Simulation summary

- CuAl2 (P-3m1), neutral vacancy on the Cu sublattice, supercell of 27 atoms, under copper-rich conditions: PET-OMAD-S (machine-learned potential) defect formation energy 0.68 eV
- Sb2STe2, neutral S vacancy in a sheet, 35-atom cell, from the pure elements: SevenNet-l3i5 (machine-learned potential) defect formation energy 0.26 eV
- ordered Ge0.5Si0.5O2 (Cmmm), neutral Ge on the Si site, pure-element reservoirs, 48-atom supercell: PBE+D3(BJ) (remark: doubtful: it includes the strain energy of another functional's geometry) defect formation energy 3.10 eV
- Ti2NO (R-3m), neutral B interstitial, pure-element reservoirs, 28-atom supercell: PET-OMAD-S (machine-learned potential) defect formation energy 3.34 eV
- ordered Ta0.5Nb0.5Ru3 (C2/m), neutral vacancy on the Ta sublattice, pure-element reservoirs, 32-atom supercell: PW91 (remark: doubtful: it includes the strain energy of another functional's geometry) defect formation energy 3.36 eV
- Ge9Si5 (Cm), neutral Si-on-Ge antisite (site 7 of 9), 42-atom cell, Ge-rich: RPBE (remark: doubtful: it includes the strain energy of another functional's geometry) defect formation energy -0.27 eV
- CuAu-ordered Ga2AsSb (P-4m2), neutral Li interstitial, under +2.4% of biaxial strain in the (001) plane, 32-atom cell, from the pure elements: r2SCAN+D4 (remark: doubtful: it includes the strain energy of another functional's geometry) defect formation energy -0.24 eV
- FeTaO4 (P21/c), neutral O interstitial, 36-atom cell, from the pure elements: GGA-PBE (remark: doubtful) defect formation energy 1.53 eV
- SnC (tin carbide) (R3m), neutral vacancy on the Sn sublattice (site 2 of 4), supercell of 32 atoms, under carbon-rich conditions: PET-OMat-S (machine-learned potential) defect formation energy 3.94 eV
- YB4 (yttrium tetraboride) (P4/mbm), neutral vacancy on the Y sublattice, supercell of 40 atoms, under yttrium-rich conditions: r²SCAN defect formation energy 4.67 eV
- MgGeO3 (magnesium metagermanate) (R32), neutral vacancy on the O sublattice (next to 2 Ge and 2 Mg), pure-element reservoirs, 40-atom supercell: MACE-MPA-0 (machine-learned potential) defect formation energy 4.72 eV
- ordered In0.75Al0.25P0.25As0.75 (P3m1), neutral vacancy on the In sublattice (site 1 of 3), pure-element reservoirs, 32-atom supercell: LAK (remark: doubtful: it includes the strain energy of another functional's geometry) defect formation energy 3.32 eV
- ordered PtS0.75Se0.75Te0.5 (Pm), neutral vacancy on the Se sublattice (site 3 of 3), pure-element reservoirs, 24-atom supercell: PBE+D3(BJ) defect formation energy 1.64 eV
- Na6LiAgS4 (P-1), neutral S vacancy (next to 1 Li), 24-atom cell, from the pure elements: MACE-MPA-0 (machine-learned potential) defect formation energy 3.91 eV
- ordered Ta0.75Nb0.25C (Cmmm), neutral vacancy on the Nb sublattice, pure-element reservoirs, 32-atom supercell: GGA-PBE defect formation energy 4.06 eV
- PtSnTe4 (P2/m), neutral Pt on the Sn site, pure-element reservoirs, 24-atom supercell: GGA-PBE (remark: doubtful: it includes the strain energy of another functional's geometry) defect formation energy -0.93 eV